{"formula": "MnAu3", "sg": "I4/mmm", "xc": "r2SCAN", "elastic modulus c11 [GPa]": 164, "elastic modulus c12 [GPa]": 121, "elastic modulus c13 [GPa]": 129, "elastic modulus c33 [GPa]": 167, "elastic modulus c44 [GPa]": 49.5, "elastic modulus c66 [GPa]": 28.8}
{"formula": "CaMgGa", "sg": "Pmmn", "xc": "r2SCAN", "elastic modulus c11 [GPa]": 46.8, "elastic modulus c12 [GPa]": 35.8, "elastic modulus c13 [GPa]": 30.5, "elastic modulus c22 [GPa]": 68.5, "elastic modulus c23 [GPa]": 26.1, "elastic modulus c33 [GPa]": 72.5}